Simulation summary

According to GW (G₀W₀@HSE06), Cu$_{2}$HgGeSe$_{2}$S$_{2}$ (C2) has a theoretical least direct gap of 0.96 eV.

At the DFT-r2SCAN level, Y$_{2}$Pt$_{6}$Ge (P-3m1) shows a field gradient Vzz (Pt) of -17.2 ×10²¹ V/m² and a field gradient's asymmetry (Pt) of 0.08.

At the DFT-r2SCAN level, Ca2InN (R-3m) shows a daylight through a 10 nm film of 52 %.

At the r²SCAN+rVV10 level, the Mössbauer signal from 197Au nuclei in AuIn$_{5}$Te$_{8}$ (C2) shows a quadrupole splitting (Au) of 0.26 mm/s, a field gradient Vzz (Au) of 2.47 ×10²¹ V/m² and a field gradient's asymmetry (Au) of 0.07.

At the r²SCAN+rVV10 level, SrAg2SnSe2S2 (C2) shows a rms displacement at 298 K (S, a) of 0.136 Å, a rms displacement at 298 K (S, b) of 0.123 Å and a rms displacement at 298 K (S, c) of 0.117 Å.

At the DFT-HSE06 level, Ca on the Ge site (Ca$_{Ge}$) in Ca$_{4}$GeP$_{4}$ (P4$_{2}$/nmc) shows a transition level above valence band (+2/0) of 0.34 eV, a transition level below conduction band (+2/0) of 0.46 eV, a transition level above valence band (0/-2) of 0.52 eV and a transition level below conduction band (0/-2) of 0.28 eV.

According to DFT-HSE06, Rb$_{3}$CuCd$_{2}$Cl$_{9}$ (P-3m1) has a sizes of the largest moments within atomic spheres (Cu) of 0.71 μB.

At the DD-RSH-CAM level, vanadium on the Te site in BaV$_{2}$TeO$_{8}$ (P2$_{1}$/c) shows a transition level above valence band (+1/0) of 1.25 eV.

At the r²SCAN with HSE06 band edges level, O on F's site in BaCuSeF (P4/nmm) (in the growth that favours it most) shows a formation energy with Fermi level in mid gap of -0.51 eV.

According to DFT-r2SCAN, Cu3Au-type Pt$_{3}$Sn has a lowest plasmon of 19.74 eV.

According to DFT-HSE06, the Mo interstitial (Mo$_{i}$) in InAs (remark: further charges may be stable) has a transition level above valence band (+3/+2) of 0.06 eV, a transition level below conduction band (+3/+2) of 0.37 eV, a transition level above valence band (+2/+1) of 0.32 eV and a transition level below conduction band (+2/+1) of 0.11 eV.

At the DFT-r2SCAN level, BaAu2P4 (Fddd) shows a quadrupole coupling size (Au) of 979 MHz and a highest NQR line (Au) of 489 MHz.

At the DFT-r2SCAN level, sodalite-type Ca$_{4}$Al$_{6}$O$_{13}$ shows a powder d of 0.18 pm/V, a largest d with pump and harmonic polarised alike of 0.25 pm/V and a Miller ratio of 0.043 pm/V.

At the DFT-r2SCAN level, BiAlB2O6 (C2) (evaluated at temperature T = 300 K) shows a lattice thermal conductivity of 3.5 W/(m K), an isotopically pure lattice thermal conductivity of 3.5 W/(m K), a lattice thermal conductivity in 100 nm grains of 2.5 W/(m K), a lattice thermal diffusivity of 1.8 mm²/s and a heat capacity weighted anharmonic linewidth percent of frequency of 2.5.

According to DFT-r2SCAN, LaTa$_{3}$O$_{9}$ (Pnma) (temperature: 300 K) has a median lifetime (heat carriers along the best direction) of 1.6 ps.

At the DFT-r2SCAN level, Sr3MgOs2O9 (P-3m1) shows a quadrupole coupling size (Os) of 14.5 MHz and a highest NQR line (Os) of 7.25 MHz.